Simulation summary

DFT (r2SCAN) gives Y5MgAl3 (P63/mcm, no. 193) a formation energy E_f of the most favorable swap defect between two different elements of 0.44 eV.

DFT (r2SCAN) gives Mn2CoB2 (Cmmm, no. 65) a formation energy E_f of the most favorable swap defect between two different elements of 1.53 eV.

DFT (r2SCAN) gives Sr2Sn (Pnma) (remark: another defect is cheaper) a formation energy E_f of the most favorable swap defect between two different elements of 4.18 eV.

DFT (r2SCAN) predicts that Zr3Sb (I-4, no. 82) has a formation energy E_f of the most favorable swap defect between two different elements of 2.48 eV.

DFT (r2SCAN) gives SrPtGe2 (Immm, no. 71) a formation energy E_f of the most favorable swap defect between two different elements of 1.07 eV.

DFT (r2SCAN) gives MgMnGe (P4/nmm, no. 129) a formation energy E_f of the most favorable swap defect between two different elements of 0.91 eV.

DFT (r2SCAN) predicts that Mo2AlGe3 (P3212, no. 153) (elements: metals) has a formation energy E_f of the most favorable swap defect between two different elements of 0.02 eV.

DFT (r2SCAN) predicts that ζ-Cu10Sb3 has a formation energy E_f of the most favorable swap defect between two different elements of 0.96 eV.

DFT (r2SCAN) gives RhAl2 (Fm-3m, no. 225) (elements: metals) a formation energy E_f of the most favorable swap defect between two different elements of 3.12 eV.

DFT (r2SCAN) predicts that Rh2ZnAl (P4/mmm, no. 123) has a formation energy E_f of the most favorable swap defect between two different elements of 0.13 eV.

DFT (r2SCAN) predicts that BaGa2As2 (P2/m, no. 10) has a formation energy E_f of the most favorable swap defect between two different elements of 1.66 eV.

DFT (r2SCAN) gives Mn6GeSi (C2/m, no. 12) (elements: metals) a formation energy E_f of the most favorable swap defect between two different elements of -0.01 eV.